| Crystal | System | Method | Remark | Result |
|---|---|---|---|---|
| gas-phase dissociative ionization e⁻ + ZrCl3(OPh) → ZrCl2(OPh) + Cl⁺ + 2 e⁻ | - | ωB97M-V//ωB97X-D3(BJ) | not checked against measurements | thermochemical threshold energy at 0 K 17.94 eV |
| low quartz (SiO2) | arsenic-on-silicon substitution complexed with a phosphorus-on-silicon substitution, charge +1, spin 1/2, about C1 symmetry, nucleus: O with 1 Si at 1.64 Å and 1 As at 1.72 Å, 1.72 Å from the atom with the most spin | r²SCAN on HSE06 geometries | this charge is never the stable one | quadrupole coupling eQVzz/h of ¹⁷O -8.08 MHz; net spin on the atom (in its Voronoi cell) 0.041 electrons |
| In-Ga-O in the amorphous phase (In:Ga at. ratio 1:2) | O vacancy (charge +1; the missing O was bonded to 1 In and 2 Ga; nearest metals Ga at 1.7 Å, In at 1.9 Å, Ga at 2.3 Å, In at 2.7 Å and Ga at 3.5 Å) | LAK on r²SCAN geometries | not checked against measurements; a learned potential made the glass; this form is never the stable one in HSE06 | standard deviation of the whole ESR pattern from In, Ga and H hyperfine splittings 134.6 mT; standard deviation of the whole ESR pattern from In, Ga and H hyperfine splittings (without the nucleus that adds most) 68.2 mT; participation ratio of the spin (as a share of a cell of about 180 atoms) 0.035 |
| amorphous In-Ga-Zn oxide (In:Ga:Zn = 1:3:6) | In atom (bonded to 6 O; 3.93 Å from the defect) at an O vacancy (charge +2; the missing O was bonded to 1 Ga and 3 Zn; nearest metals Zn at 2.1 Å, Ga at 2.3 Å, Zn at 2.5 Å, Zn at 2.6 Å and Zn at 3.1 Å) | LAK on r²SCAN geometries | such values missed their lab check, which had only other elements; a learned potential made the glass; includes a lasting rearrangement of the glass | quadrupole coupling C_Q of ¹¹⁵In 138 MHz |
| hydroxyl-covered monoclinic HfO2(-111) with OH densities of 2.3 nm⁻² (terminal) and 2.3 nm⁻² (bridging) | surface O atom (bonded to 2 Hf, and to Hf of the adsorbate; 0.6 Å below the adsorbate-free surface's top heavy atom) beside the adsorbed product of the step O-H* + HfCl4 → O-HfCl3* + HCl, coverage 0.76 × 10¹⁴ cm⁻² | r²SCAN ΔSCF on r²SCAN+rVV10 geometries | its lab check passed, but had no case like this; the product may have lower forms | core-level O 1s binding energy (from the vacuum level of the adsorbate-free surface, calibrated to one measured line) 535.06 eV; core-level O 1s binding-energy shift (relative to the substrate's own line) -0.14 eV; initial-state part of the O 1s shift (relative to the substrate's own line) -0.18 eV; final-state (screening) part of the O 1s shift (relative to the substrate's own line) 0.04 eV |
| aqueous conversion of [Ti(C2O4)(OH)(H2O)3]⁺ (distorted octahedral, singlet, ligand bound by 2 carboxyl O) to [TiO(C2HO4)(H2O)4]⁺ (octahedral, singlet, ligand bound by 1 carboxyl O, protonated at carboxyl O) | balanced by liquid water; ligand, in any protonation state: oxalate | LC-ωPBE-D3(BJ)/SMD//B3LYP-D4 with no outer waters | not checked against measurements | standard Gibbs energy change at 25 °C 5.4 kJ/mol |
| hydrogenated a-SiCN containing 21 atom % H (Si46N32C26H28 supercell) | one CH4 molecule, most stable site in a single supercell, center 2.46 Å from the nearest unperturbed host atom, shortest guest–host distance d(H–H) = 2.21 Å | r²SCAN+rVV10 | not checked against measurements; the glass is a bond-switching model; for the intact gas, which may also react with the glass | solution energy (from the free gas, negative if bound) -0.41 eV; zero-point correction to the solution energy 0.05 eV |
| amorphous InGaZnO4 of low density (5.24 g/cm³) | O atom (bonded to 1 In and 2 Ga; 2.54 Å from the defect) at an O vacancy (charge +2; the missing O was bonded to 2 Ga and 1 Zn; nearest metals Zn at 2.8 Å, Ga at 3.0 Å, Ga at 3.1 Å, Ga at 3.1 Å and Zn at 3.1 Å) | HSE06 on r²SCAN geometries | such values missed their lab check; a learned potential made the glass; includes a lasting rearrangement of the glass | quadrupole coupling C_Q of ¹⁷O 4.31 MHz |